Task: estimate the HISS + transition-state theory with a kT/h prefactor result for C_2O≡Si• near the interface of SiO<sub>2</sub> on 3C-SiC(001) (0.8 Å into the 3C-SiC from interface 1, total charge 0, reaction: Si• + H2O → Si-OH + H) (remark: one path at one site in one model; the bonds that change differ from those named; a higher saddle may be missing; not checked against measurements).
Answer: log10(k<sub>f</sub>/s⁻¹) with zero-point energy correction at 125 °C -16.8 and log10(k<sub>f</sub>/s⁻¹) with zero-point energy correction at 400 °C -4.4

Q: What does HSE06 + transition-state theory with a kT/h prefactor give for an unsaturated bond on a Si atom bonded to three O atoms, close to the interface of SiO<sub>2</sub> on Si<sub>0.5</sub>Ge<sub>0.5</sub>(001) strained to match Si (3.6 Å into the amorphous SiO2 from interface 2, total charge 0, reaction: Si-Cl + H2O → Si-OH + HCl) (remark: one path at one site in one model; the reactants have a lower arrangement; not checked against measurements)?
A: The log10(k<sub>f</sub>/s⁻¹) with zero-point energy correction at 125 °C is -0.9 and the log10(k<sub>f</sub>/s⁻¹) with zero-point energy correction at 400 °C is 5.0.

Task: estimate the RPBE + transition-state theory with a kT/h prefactor result for a Si dangling bond (backed by three Si, a centre of the Pb family) near the interface of SiO<sub>2</sub>/Si(001) interface (model 3) (0.9 Å into the Si from interface 1, total charge 0, reaction: Si-H + NH3 → Si-NH2 + H2) (remark: one path at one site in one model; not checked against measurements).
Answer: log10(k<sub>f</sub>/s⁻¹) with zero-point energy correction at 125 °C -1.2, log10(k<sub>f</sub>/s⁻¹) with zero-point energy correction at 400 °C 4.8, log10(k<sub>rev</sub>/s⁻¹) with zero-point energy correction at 125 °C -0.6 and log10(k<sub>rev</sub>/s⁻¹) with zero-point energy correction at 400 °C 5.2

Q: What does HSE06 + transition-state theory with a kT/h prefactor give for an Al dangling bond (backed by three N) near the interface of Si<sub>3</sub>N<sub>4</sub> on the polar faces of Al<sub>0.25</sub>Ga<sub>0.75</sub>N (0.7 Å into the Al0.25Ga0.75N from interface 1, the metal face, (0001), of Al0.25Ga0.75N against Si3N4, total charge 0, reaction: Al-H → bare Al + H on a nearby anion) (remark: one path at one site in one model; not checked against measurements)?
A: The log10(k<sub>f</sub>/s⁻¹) with zero-point energy correction at 125 °C is -15.0 and the log10(k<sub>f</sub>/s⁻¹) with zero-point energy correction at 400 °C is -3.4.